According to r2SCAN+rVV10, Pca2_1 HfO2:(Y,Ge) with 12.5% Y and 6.25% Ge on the cation sublattice and 3.12% charge-compensating V_O on the O sublattice (fully relaxed, single Hf26Y4Ge2O62 SQS) has a mean net Bader charge of Y of 2.26 e, a mean net Bader charge of Hf of 2.72 e, a mean net Bader charge of Ge of 2.48 e and a mean net Bader charge of O of -1.37 e.
At the r2SCAN+rVV10 level, polar orthorhombic (Pca21) HfO2 with Y on 6.25% of the cation sites and Nb on 6.25% of the cation sites (fully relaxed, single Hf28Y2Nb2O64 SQS) shows a mean net Bader charge of Y of 2.25 e, a mean net Bader charge of Hf of 2.73 e, a mean net Bader charge of Nb of 2.88 e and a mean net Bader charge of O of -1.35 e.